DFT results

At the DFT (PBEsol) level, palladium hopping between interstitial positions in o-HfO2 (Pca21) (path: the lowest for long-range travel along one line, charge 0) (remark: not checked against measurements) shows a barrier height for migration of 0.79 eV, an activation volume for migration (positive when the barrier increases with pressure) of 2.9 Å^3, a biaxial strain sensitivity of the activation energy for migration, (001) plane, tension positive of -135 meV/% and a strain derivative of the migration barrier for uniaxial stress along [100] (tensile strain positive) of -74 meV/%.
According to DFT (r2SCAN), the P_{Si}-H_{i} complex in sinoite (Si2N2O) (q = 0) has a Bader charge on a single N atom at 4.2 Å from the defect centre of -2.31 e.
According to ωB97X-D3(BJ), gaseous SnBr4⁺ (doublet, cation of: tin tetrabromide) has a shortest distance from the central tin atom to a ligand bromine atom of 2.371 Å, a longest centre–ligand distance r_max(Sn–Br) of 2.502 Å, a smallest ∠(Br–Sn–Br) of 71 deg and a largest ∠Br–Sn–Br of 121 deg.
At the rev-vdW-DF2 level, the Langmuir–Hinshelwood step Ir(CH2CHCH2)* + H* → Ir* + CH3CHCH2* over Si-terminated IrSi(011) (b < a < c cell) (remark: this method puts whole depositions too far uphill) shows a ΔEr (each adsorbed species calculated separately) of 0.88 eV.
At the r2SCAN+rVV10 level, one Ar atom on free-standing pristine monolayer InSe (translocation transition state) shows a distance d from the membrane midplane of 2.01 Å, a q_Bader(Ar) of -0.11 e, a shortest guest–sheet Ar–In distance of 2.69 Å, a shortest guest–sheet Ar–Se distance of 2.80 Å, a pore expansion ⟨Δr∥⟩ (mean in-plane displacement of the nearest atoms, positive away from the guest) of 0.38 Å and a max. atomic displacement (sheet) of 0.44 Å.
At the r2SCAN-D4//PBE0-D3(BJ) level, the gas-phase reaction RuF5 + SiH4 → RuHF4 + SiH3F (remark: not checked against measurements) shows a ΔH(298 K) of reaction of -172.3 kJ/mol.
At the PBE0-D3(BJ)//ωB97X-D3(BJ) level, the removal of one fluorine atom from an isolated NbF5(NH3) molecule to leave NbF4(NH3) (remark: not checked against measurements) shows a bond strength (BDE, 0 K) of 5.32 eV.
At the harmonic transition-state theory on r2SCAN+rVV10//rev-vdW-DF2 level, MoO(OH)(a) → MoO(a) + OH(a) on the molybdenum (110) surface (remark: the same calculation in rev-vdW-DF2 missed its lab check on barriers) shows a 200 °C forward rate constant, log10(k/s⁻¹) of 7.7, a 300 °C forward rate constant, log10(k/s⁻¹) of 8.6, a 400 °C forward rate constant, log10(k/s⁻¹) of 9.3 and a log10(k_rev/s⁻¹) at 300 °C, per site at unit coverages of 9.5.
At the ωB97M-V//r2SCAN+rVV10 with a CCSD(T) cluster correction level, the reaction OH* + AcOH → OAc* + H2O (AcOH = acetic acid) on amorphous SiO2 surface bearing 4.1 OH groups per nm² (1.45 nm² supercell) (remark: r2SCAN+rVV10 missed its lab check on barriers; one patch of a glass that a learned potential made; the slab has a lower form) shows a TS energy relative to separated reactants of 0.18 eV.
According to ωB97M-V//ωB97X-D3(BJ), the gas-phase dissociative ionization e⁻ + GaMe2(SiCl3) → GaMe(SiCl3)⁺ + CH3 + 2 e⁻ (remark: not checked against measurements) has a thermochemical threshold at 0 K of 9.60 eV.
According to DFT (r2SCAN), t-Hf0.5Zr0.5O2:Al (P42/nmc) with 18.8% Al on the cation sublattice and 4.69% charge-compensating V_O on the O sublattice (cell and ions relaxed to zero stress, single Hf13Zr13Al6O61 SQS cell) (remark: the same calculation in r2SCAN+rVV10 missed its lab check; the tetragonal cell is distorted, and is tetragonal only on average) has an energy difference from the polar Pca2_1 phase, E − E(Pca2_1) of -69.6 meV per formula unit.
According to rev-vdW-DF2, the reaction CuO(acac)* → Cu(acac)* + O* on Cu(111) (acac: acetylacetonate) (remark: this method puts whole depositions too far uphill) has a ΔEr (each adsorbed species calculated separately) of 0.19 eV.
According to ωB97M-V//r2SCAN+rVV10, the reaction SiH2Cl* + H* → SiH2* + HCl(g) (elimination from an adsorbed fragment; the group's Cl leaves with the other site's H, and its Si atom bonds to that site) at two neighbouring rebonded atoms at a step's foot (Si-SiH2Cl and Si-H) on otherwise H-covered Si(001)-(2×1) with SB steps (rebonded) (4.73 nm² surface cell) (remark: not checked against measurements) has an energy of reaction to the separated products of 2.23 eV, a reaction energy with products still adsorbed of 2.01 eV and an energy needed to release the adsorbed product into the gas phase of 0.22 eV.
According to HSE06 on r2SCAN+rVV10 geometries, antipolar orthorhombic (Pbca) HfO2 with Sc on 3.12% of the cation sites and Nb on 3.12% of the cation sites (stress-free, one quasi-random Hf30ScNbO64 cell) (remark: not checked against measurements) has a calculated energy gap (counting any defect levels) of 4.7 eV.
At the transition-state theory on rev-vdW-DF2//r2SCAN+rVV10 level, the reaction Ru(tmm)(CO)3 → C7H5O3Ru* + H* (by C-H scission; Ru(tmm)(CO)3 = tricarbonyl(trimethylenemethane)ruthenium) on clean iridium (111) surface (1.02 nm² supercell, gas pressure 10 Pa) (remark: this method missed its lab check on sticking probabilities; assumes that the H is carried off; the adsorbed molecule has a nearly broken bond; with estimated vibrations) shows a log10 of the net rate per site in s⁻¹ at 150 °C, for this reaction in the absence of competing ones of 4.2, a log10 of the net rate per site in s⁻¹ at 250 °C, for this reaction in the absence of competing ones of 4.2, a log10 of the net rate per site in s⁻¹ at 350 °C, for this reaction in the absence of competing ones of 4.1 and a log10 of the net rate per site in s⁻¹ at 450 °C, for this reaction in the absence of competing ones of 4.1.
According to HSE06 ΔSCF on r2SCAN+rVV10 geometries, an Al atom (bonded to 3 O) of gaseous triethoxoaluminium (Al(OEt)3) (gas phase, single molecule) (remark: its lab check passed, but lacked some of these elements) has an Al 2p3/2 chemical shift referenced to the aluminum atom bonded to 3 Cl in the free AlCl3 molecule of -2.59 eV.
According to hybrid DFT (HSE06), a Si dangling bond (backed by two Si and one Ge, a model of the Pb1 centre) near the interface of SiO2 on Si0.75Ge0.25(001) strained to Si (1.0 Å into the Si0.75Ge0.25 from interface 1, total charge 0, reaction: Si-H + H2O → Si-OH + H2) (remark: one path at one site in one model; the products have a lower arrangement; not checked against measurements) has a backward barrier of 1.49 eV and a reaction energy, ΔE of 0.65 eV.
At the CCSD(T)//PBE0-D3(BJ) level, the gas-phase reaction Rh(allyl)3 + H2 → Rh(allyl)2H + propene (remark: not checked against measurements) shows a ΔH(298 K) of reaction of 22.3 kJ/mol.
According to rev-vdW-DF2//r2SCAN+rVV10, the reaction [C6H5N]H* + MoCl5 → [C6H5N]MoCl4* + HCl at a full inhibitor layer of aniline (bound by aniline + OH* → C6H6N* + H2O; 3.6 per nm²) on native oxide of Co metal (wurtzite CoO(0001) model, 5.7 bridging OH groups per nm²) (1.40 nm² supercell) (remark: not checked against measurements; the separated products may be too high; this method nearly closes the oxide's gap) has an energy of the separated products relative to the separated reactants of -0.29 eV.
According to ωB97M-V//r2SCAN+rVV10, the reaction Mo(PhEt)2 → Mo(PhEt)* + PhEt (Mo(PhEt)2 = bis(ethylbenzene)molybdenum) at a full inhibitor layer of acetic acid (bound by AcOH + NH2* → C2H3O2* + NH3; 4.3 per nm²), less one molecule per cell, on amorphous Si3N4 surface with 4.3 NH2 nm⁻² and 4.3 NH nm⁻² (1.16 nm² supercell) (remark: not checked against measurements; its edge-sharing tetrahedra may be unusually reactive; one patch of a glass that a learned potential made; other bonds change too; the slab has a lower form) has an energy of the separated products relative to the separated reactants of 0.87 eV.
At the PBE0-D3(BJ) level, the gas-phase reaction Ga(allyl)3 → Ga(allyl)2 + allyl (remark: not checked against measurements) shows a reaction enthalpy for bond cleavage at 298 K of 224.0 kJ/mol and a reaction entropy at 298 K and 1 bar of 175 J/(mol K).
According to scalar-relativistic r2SCAN, an isolated Ne⁰–Al⁰ atom pair (lowest state identified, spin-unrestricted SCF) has a ⟨S²⟩(R = 1.5 Å) of 0.77, a ⟨S²⟩(R = 1.6 Å) of 0.77, a ⟨S²⟩(R = 1.8 Å) of 0.77, a ⟨S²⟩(R = 2 Å) of 0.77, a ⟨S²⟩(R = 2.2 Å) of 0.76 and a ⟨S²⟩(R = 2.4 Å) of 0.76.
According to harmonic transition-state theory on r2SCAN+rVV10//rev-vdW-DF2, the elementary step cyclo[C(CH2CH3)(SiH)CHCHCHCH]* → C5H4Et* + SiH* on the silicon-terminated NiSi2(111) surface (remark: the same calculation in rev-vdW-DF2 missed its lab check on barriers; no saddle, as the path falls straight to the products) has a 200 °C forward rate constant, log10(k/s⁻¹) of 7.8, a 300 °C forward rate constant, log10(k/s⁻¹) of 8.9, a 400 °C forward rate constant, log10(k/s⁻¹) of 9.6 and a log10(k_rev/s⁻¹) at 300 °C, per site at unit coverages of 8.9.
At the PBE0-D3(BJ)/SMD//B3LYP-D4 with no outer waters and a literature proton hydration energy level, the dissociation of aqueous [Pd(NH2OH)(H2O)3]²⁺ into [Pd(NH2OH)(OH)(H2O)2]⁺ and H⁺ (ligand, in any protonation state: hydroxylamine) (remark: the same calculation in ωB97M-V/SMD missed its lab check; the method's mean absolute error on like measurements is 4.1 log units) shows an acid ionization constant (pK_a) at 25 °C of -1.0.
At the ωB97X-D3(BJ) level, gaseous P(SH)2⁺ (singlet, cation of: bis(sulfanyl)phosphorus) shows a zero-point vibrational energy of 0.591 eV, a lowest harmonic frequency of 215 cm⁻¹ and a highest harmonic vibrational frequency of 2707 cm⁻¹.
At the ωB97M-V//ωB97X-D3(BJ) level, the gas-phase silylation Sn(CH3)4 + SiH4 → Sn(SiH3)(CH3)3 + CH4 shows an Eckart κ(T) for the highest transition state at T = 100 °C of 6, an Eckart κ(T) for the highest transition state at T = 200 °C of 2.6, an Eckart κ(T) for the highest transition state at T = 300 °C of 1.8 and an Eckart κ(T) for the highest transition state at T = 400 °C of 1.5.
According to transition-state theory on ωB97M-V//r2SCAN+rVV10, the reaction [C2H5O]* + Ru(tmm)(CO)3 → [C2H5O]Ru(tmm)(CO)2* + CO (Ru(tmm)(CO)3 = tricarbonyl(trimethylenemethane)ruthenium) at a full inhibitor layer of ethanol (bound by EtOH + OH* → C2H5O* + H2O; 4.7 per nm²) on amorphous Ta2O5 surface bearing 4.7 OH groups per nm² (1.27 nm² supercell, gas pressure 10 Pa) (remark: not checked against measurements; from a constrained structure, not a true saddle; one patch of a glass that a learned potential made; the slab has a lower form; the true top may be higher; with estimated vibrations) has a log10 of the net rate per site in s⁻¹ at 150 °C, for this reaction in the absence of competing ones of -19.6, a log10 of the net rate per site in s⁻¹ at 250 °C, for this reaction in the absence of competing ones of -16.0 and a log10 of the net rate per site in s⁻¹ at 350 °C, for this reaction in the absence of competing ones of -13.5.
At the harmonic transition-state theory on RPBE//rev-vdW-DF2 level, SiCl3N(CH3)2* → N(CH3)2* + SiCl3* on Ni-terminated δ-Ni2Si(100) (lattice parameters b < a < c) (remark: DFT didn't follow the whole path) shows a 200 °C forward rate constant, log10(k/s⁻¹) of 1.9, a 300 °C forward rate constant, log10(k/s⁻¹) of 3.8, a 400 °C forward rate constant, log10(k/s⁻¹) of 5.1, a log10(k_rev/s⁻¹) at 300 °C, per site at unit coverages of -0.7 and a log10 of the probability of reaction per surface impingement from the gas at 300 °C of -16.0.
According to LAK, Zr5Sn3P (P63/mcm) (geometry optimized at the r²SCAN level) has a mean Fermi velocity vF of 3.82 ×10⁵ m/s.
According to scalar-relativistic CCSD(T), an isolated Mg⁰–Tl⁰ atom pair (lowest-lying state found, central collision (b = 0), energy in the centre-of-mass frame) (remark: not checked against measurements; lacks spin-orbit coupling, which matters here) has a r_min at 1 eV of 2.248 Å, a r_min at 3 eV of 1.997 Å, a r_min at 10 eV of 1.662 Å, a r_min at 30 eV of 1.353 Å, a r_min at 100 eV of 1.058 Å and a r_min at 300 eV of 0.807 Å.
At the DFT (r2SCAN) level, an O atom (bonded to 3 Ga; 3.59 Å from the defect) at an O vacancy holding one H (charge +1; as H on metal; the missing O was bonded to 3 Ga; nearest metals Ga at 1.8 Å, Ga at 2.0 Å, Ga at 2.0 Å, Zn at 3.2 Å and Ga at 3.4 Å) in amorphous Ga-Zn oxide (Ga:Zn = 5:1) (remark: such values missed their lab check; a learned potential made the glass; includes a lasting rearrangement of the glass) shows a ¹⁷O quadrupolar coupling constant C_Q of -3.86 MHz and an electric-field-gradient (EFG) asymmetry η of 0.41.
According to hybrid DFT (HSE06), orthorhombic perovskite SrNbO3 (r²SCAN geometry, a < c < b setting) has an a-axis ρ₀λ figure of merit in the constant-mean-free-path approximation of 14.7 ×10⁻¹⁶ Ω m², a ρ₀λ product along b (constant mean free path approximation) of 15.0 ×10⁻¹⁶ Ω m², a ρλ along the c axis at constant λ of 14.9 ×10⁻¹⁶ Ω m² and a ρ×λ figure of merit (constant mean free path, from the isotropic average of the conductivity tensor) of 14.9 ×10⁻¹⁶ Ω m².